{"compound": "Ga3NiRh2Zr3", "space_group": "P-62m, No. 189", "method": "PET-OMat-S (machine-learned potential)", "compression modulus [GPa]": 140}